First-principles data

With rev-vdW-DF2, we obtain for a 2D sheet of HNbS₂ (R3m, rhombohedral) (3 ML) a cleavage energy E_cl of 0.4 J/m^2. Calculations on Au substituting for Cd in CdSiP2 (I-42d) (1 in 10) with AM05 (remark: doubtful: it includes the strain energy of another functional's geometry) yield an energy of substitution of 1.0 eV. With HSE06, we obtain for a (010)-oriented Nb₅V surface (C2/m, monoclinic) (13.6 Å thick film) an average DOS within approximately ±0.2 eV of the Fermi level of 1.093 states/eV per atom. Calculations on a neutral lanthanum monovacancy (site 1 of 2) in Ge₂La₃Pt₄ (C2/m, monoclinic) (27-site supercell) with BEEF-vdW (remark: doubtful: the cell's symmetry or starting geometry may have kept it from a lower structure) yield an average DOS within approximately ±0.4 eV of the Fermi level of 0.666 states/eV per atom. Calculations on a (110)-oriented Hf₃Mn₄Ta surface (P4/mmm, tetragonal) (6.6 Å thick film) with PBEsol yield an average DOS within approximately ±0.2 eV of the Fermi level of 1.151 states/eV per atom, a spin polarisation of the electronic states near the Fermi level of -50.16 % and a maximum local spin moment of 2.141 μB. Calculations on Co₃Si (I4/mmm, tetragonal) with HSE06 yield a magnetic moment of 1.2 μB/atom. Calculations on a (112̄0)-oriented LaSSeY surface (R3m, rhombohedral) (12.1 Å thick film) with LDA yield an average DOS within approximately ±0.2 eV of the Fermi level of 0.464 states/eV per atom. With r2SCAN, we obtain for a neutral nitrogen monovacancy (site 2 of 3) in AlAs₃In₅N₃ (Cm, monoclinic) (36-site supercell) a maximum atomic displacement in the host lattice of 0.271 Å. Calculations on Co3IrAl2Ga2 (Pmmm) with PET-OMat-S (machine-learned potential) yield a volume per atom of 12 Å^3/atom. Calculations on a (001)-oriented TiV₃ surface (Cmcm, orthorhombic) (4.2 Å thick film) with MEAM (force field) yield a surface energy σ of 2.6 J/m^2. With PBEsol, we obtain for mercury at the silver position (site 2 of 3) in AgInNi₂ (P6̄m2, hexagonal) (sublattice concentration 1/9) an energy of substitution of -0.5 eV. Calculations on a (001)-oriented wolframite-type GaNbO₄ surface (12.4 Å thick film) with PBEsol yield a CBM depth below vacuum of 4.2 eV. Calculations on antimony at the indium position (6-fold site) in In₃Pt₂ (P3̄m1, trigonal) (sublattice concentration 1/18) with r2SCAN yield an energy of substitution of 1.1 eV. With PET-OMat-S (machine-learned potential), we obtain for Rh2Co3 (P-6m2) a G_Hill of 102.0 GPa, an E_VRH of 262.2 GPa, an elastic stiffness c11 of 361.9 GPa, an elastic stiffness c12 of 136.3 GPa, an elastic stiffness c13 of 115.4 GPa and an elastic stiffness c33 of 366.6 GPa. Calculations on lead at the gallium position in AsGaInSb (Pmn2₁, orthorhombic) (sublattice concentration 1/8) with r2SCAN yield an a of 4.387 Å, a unit-cell edge length b of 8.750 Å, a unit-cell parameter c of 6.100 Å, a mean distance between the dopant and its 4 nearest neighbours of 2.843 Å and a lattice volume change on a per-atom basis of 2.649 %. Calculations on Sr2Zn5Sn3 (Cmm2) with r²SCAN+SOC yield an average DOS within approximately ±0.4 eV of the Fermi level of 0.254 states/eV per atom. With PBEsol, we obtain for Ca₃InRh₈ (R3m, rhombohedral) an average DOS within approximately ±0.4 eV of the Fermi level of 1.035 states/eV per atom. With PET-OMat-S (machine-learned potential), we obtain for Hg substituting for In in α′-Ag3In (Pm-3m) (1 in 8) an energy of substitution of 0.2 eV. With vdW-DF2, we obtain for the (001) surface of Sr4RhPt (C2/c) (11.1 Å film) (remark: doubtful: it includes the strain energy of another functional's geometry) a surface energy σ of 0.6 J/m^2. Calculations on a neutral vanadium-on-chromium antisite in CrMoV₂ (Fm3̄m, cubic) (32-site supercell) with HSE06 yield an average DOS within approximately ±0.4 eV of the Fermi level of 0.827 states/eV per atom. With PBEsol, we obtain for a (100)-oriented FNdS surface (P4/nmm, tetragonal) (5.8 Å thick film) a CBM depth below vacuum of 4.8 eV. Calculations on a sheet of Pd2Se3 (Cmcm) (1 layer) with revTPSS yield a theoretical direct band gap of 0.750 eV. With vdW-DF-cx, we obtain for a 2D sheet of GaS₂ (P1̄, triclinic) (2 ML) a CBM depth below vacuum of 3.8 eV. With HSE06, we obtain for a neutral V-on-Te antisite in V2Te3 (R-3c) (30-atom cell) a net spin magnetisation per cell of 1.507 μB and a maximum local spin moment of 2.385 μB.